| formula | space group | system | experimental value | method | calculated electronic band gap [eV] |
|---|---|---|---|---|---|
| Li4Rb2Br5Cl | C2 | - | - | HSE06 | 5.41 |
| AlGaN2 (aluminum gallium nitride) | P3m1 | - | - | HSE06@PBE | 4.09 |
| Rh2CoCu2Al5 | Amm2 | (010) surface, 4.2 Å film | - | PBEsol | 0.00 |
| Sc-Hf-Ir compound ScHfIr2 | Immm | - | - | HSE12s | 0.00 |
| BaAl2Ge2 (barium aluminum germanide) | I4/mmm | (100) face, 6.4-Å-thick slab | - | vdW-DF2 | 0.00 |
| Pd6Ag2B (palladium silver boride) | Fm-3m | (111) face, 13.9-Å-thick slab | - | HSE06 | 0.00 |
| Zn2SSe | Pmn21 | - | - | HSE06 | 2.64 |
| Co-Au-Sn compound Co3AuSn2 | - | thin (10-10)-oriented layer, thickness ≈ 11 Å, indices referred to the ordered cell | - | PBEsol | 0.00 |
| Ir-Co-Pt compound IrCo4Pt | P-3m1 | (10-10) face, 6.8-Å-thick slab | - | HSE06 | 0.00 |
| ZnLi2SiS4(100) | I-4 | 5.5-Å-thick slab | bulk ZnLi2SiS4 (orthorhombic): band gap = 3.9 eV | r²SCAN+D4 | 3.29 |
| Pd-Au-Zn compound Pd2Au2Zn | Fmmm | - | - | HSE06 | 0.00 |
| PtS2Cl2 | C2/m | ultrathin sheet, thickness 1 layer | - | vdW-DF2 | 0.68 |
| PdYBC(100) | P4/nmm | 7.4-Å-thick slab | - | HSE06 | 0.00 |
| Pd-Al compound Pd2Al | Pnma | (001) face, 7.8-Å-thick slab | - | r²SCAN+rVV10 | 0.00 |
| LiNbO3-type TiZnO3 | - | - | TiZnO3 (R-3): band gap = 3.1 eV | PBEsol | 2.84 |
| InSiTe3 | P-31m | - | - | HSE12s | 1.03 |